Calculated properties

the Mg–Cu pair (neutral atoms, isolated) (lowest state identified, atoms colliding head-on, vs. initial relative kinetic energy) was studied in scalar-relativistic LDA (remark: not checked against measurements), where its distance of closest approach at 1000 eV equals 0.4391 Å and its distance of closest approach at 3000 eV equals 0.2906 Å.
t-phase HfO2 (P42/nmc) with 3.12% Mg (cation-site basis) and 1.56% compensating O vacancies (O-site basis) (polar-phase (111) in-plane lattice, ε_∥ = -1%, this phase in its lowest-energy epitaxial orientation, single quasirandom Hf31MgO63 supercell) was studied in DFT (LDA) (remark: the same calculation in r2SCAN+rVV10 missed its lab check; the tetragonal cell is distorted, and is tetragonal only on average), where its relative energy with respect to the ferroelectric Pca2_1 film equals 40.2 meV per formula unit.
An O atom (bonded to 3 In and 1 Ga; 2.92 Å from the defect) at an O vacancy (charge +2; the missing O was bonded to 2 In and 1 Ga; nearest metals In at 2.2 Å, Ga at 2.9 Å, Zn at 3.2 Å, In at 3.4 Å and Ga at 3.8 Å) in a-InGaZnO (In:Ga:Zn = 2:1:1) was studied in LAK on r²SCAN geometries (remark: such values missed their lab check; a learned potential made the glass), where its C_Q(¹⁷O) equals -2.55 MHz.
An O atom (in C5H3F6O2; bonded to C, and to Si of the surface; accepting an H bond from O) of reacted hexafluoroacetylacetone (enol) (turned into C5H3F6O2 (with H from the slab, on Si)) on hydrogen-passivated Si(100)-2×1 surface with a single H on every dimer atom (adsorbate coverage of 0.85 per nm²) was studied in PBEsol ΔSCF on r²SCAN+rVV10 geometries (remark: its lab check passed, but had no case like this; other products may be lower), where its BE(O 1s) relative to E_vac of the surface prior to adsorption (single-line experimental calibration) equals 537.08 eV.
Within DFT-r2SCAN, an O atom (bonded to 1 In and 2 Ga; 3.83 Å from the defect) at interstitial H (charge +1; as a hydroxyl; nearest metals Zn at 2.3 Å, Ga at 2.4 Å, Zn at 2.8 Å, In at 3.0 Å and Ga at 3.1 Å) in glassy InGaZnO4 (remark: not checked against measurements; a learned potential made the glass; the structure isn't a minimum in HSE06; includes a lasting rearrangement of the glass; without the cell's charged background, about 0.2 eV higher per unit of positive charge; with the core hole its sign may differ) is found to have an initial-state O 1s core-level binding energy shift relative to the O average in the defect-free film of 0.60 eV and a defect-induced initial-state shift in the O 1s binding energy of the same atom of 0.16 eV.
Within ωB97M-V/SMD//B3LYP-D4, the second intermediate in the aqueous cleavage of the Si-Si bond of Si(BH3⁻)(SiH3)(OH)-SiH3 (a cluster model of silicon with boron) by OH⁻ (3 further explicit waters, etchant at 1 mol/L, associative path; at this point: with the bond broken and a new group on the center) (remark: continuum solvation is poor at so high a charge) is found to have a central Si atomic charge (IAO) of 1.15 e and an IAO charge on the leaving Si of -0.29 e.
Within ωB97M-V/SMD//B3LYP-D4, the aqueous cleavage of the Si-As bond of Si(OH)3-AsH2 (a cluster model of arsenic-doped silicon) by water (3 further explicit waters, in pure water, associative path) (remark: this method missed its lab check) is found to have a ΔE_elec of the product complex vs. separated reactants of -112.2 kJ mol⁻¹.
An O atom (bonded to 1 Ga and 2 Zn at 1.86 to 1.96 Å) in amorphous In-Ga-Zn oxide (In:Ga:Zn = 1:3:6) (defect-free, quenched sample 4) was studied in LAK on r²SCAN geometries (remark: such values missed their lab check; a learned potential made the glass), where its C_Q(¹⁷O) equals 3.88 MHz.
Within ωB97X-D3(BJ), gaseous Hf(SH)⁺ (singlet, cation of: (sulfanyl)hafnium) is found to have a zero-point energy E_ZP of 0.212 eV.
Within r²SCAN ΔSCF on r²SCAN+rVV10 geometries, a surface Si atom (bonded to 3 Si and 4 Ti, and to Ru of the adsorbate; 0.7 Å below the adsorbate-free surface's top heavy atom) beside intact adsorbed RuO4 on pristine (001) facet of C54-type TiSi2 (adsorbate coverage of 0.64 per nm²) (remark: its lab check passed, but had no case like this; the thin slab distorts; the surface is metastable, as it has a lower form; partly dissociated, with a bond stretched by over 18%; at best metastable, as a reacted form is lower; a bond of the surface opens) is found to have a Si 2p3/2 binding energy (referenced to the Fermi level, calibrated to one measured line) of 98.91 eV, a silicon 2p3/2 core-electron binding energy shift (ΔCEBE) from the same level in the substrate of -0.06 eV, a Si 2p3/2 XPS shift due to initial-state effects, measured from the substrate's own peak of -0.19 eV and a core-hole screening contribution to the Si 2p3/2 BE shift relative to the substrate signal of 0.13 eV.
loss of one F atom from adsorbed SiCl3F to the surface, forming SiCl3* and F*, on Si-terminated MoSi2(112) in the tetragonal phase was studied in harmonic transition-state theory on RPBE//rev-vdW-DF2 (remark: the reactant is unbound in this method, so this means little), where its log10 k_fwd (s⁻¹) at 200 °C equals -2.0, its log10 k_fwd (s⁻¹) at 300 °C equals 0.5 and its log10 k_fwd (s⁻¹) at 400 °C equals 2.2.
Interstitial Si in Rh2Si (space group Pnma) (Si-Rh dumbbell on Rh's site, lowest such form found) was studied in r²SCAN + dilute-defect thermodynamics (remark: not checked against measurements), where its E_f^eff (300 °C, stoichiometric) equals 3.98 eV, its apparent defect formation energy at 300 °C, 0.2 at.% excess Rh equals 4.92 eV and its apparent defect formation energy at 300 °C, 0.2 at.% excess Si equals 2.16 eV.
Within DFT-HSE06, Al on La's site in hexagonal La2O3 (space group P-3m1) (charge +1, spin 1/2, about Cs symmetry, nucleus: La with 7 O at 2.34 to 2.80 Å, 2.8 Å from the atom with the most spin, mean of 2 alike) (remark: the isotropic part lacks core polarization) is found to have a ¹³⁹La A-tensor principal component (smallest in magnitude) of -9.07 MHz, a middle eigenvalue of the ¹³⁹La hyperfine interaction tensor (ordered by absolute value) of -10.2 MHz and an eigenvalue of the ¹³⁹La hyperfine interaction tensor with the largest absolute value of -12.7 MHz.
the gas-phase reaction Sr(NMe2)2 → Sr(NMe2) + NMe2 was studied in PBE0-D3(BJ), where its d_reactant(Sr-N), leaving ligand equals 2.279 Å, its total Wiberg-Mayer bond order to the leaving ligand equals 0.34, its inverse compliance constant of the breaking bond equals 159 N/m, its net Bader charge on the leaving group in the reactant equals -0.78 e and its non-ZPE-corrected dissociation energy to fragments in their unrelaxed geometries equals 241 kJ mol⁻¹.
SrAu2Sn2 (space group P4/nmm, No. 129) (r2SCAN-optimized geometry) was studied in DFT-r2SCAN, where its Fermi velocity averaged over the Fermi surface equals 8.79 ×10⁵ m/s.
Within ωB97M-V//ωB97X-D3(BJ), gaseous TiEtCl2⁻ (rearranged, anion of: dichloro(ethyl)titanium) is found to have a multiplicity of the electronic ground state of 3.